PBE0-D3(BJ)//ωB97X-D3(BJ) predicts that the gas-phase ion-pair formation e⁻ + Fe(CO)3(NCMe) → Fe(CO)3⁻ + MeCN⁺ + e⁻ (NCMe: acetonitrile) (remark: not checked against measurements; a ground state's spin is unsure) has a 0 K thermochemical limit for the reaction of 11.44 eV.
B2GP-PLYP-D3(BJ)//ωB97X-D3(BJ) gives the gas-phase dissociative ionization e⁻ + TiCpMe → TiMe⁺ + Cp + 2 e⁻ (remark: not checked against measurements) a 0 K thermochemical limit for the reaction of 10.76 eV.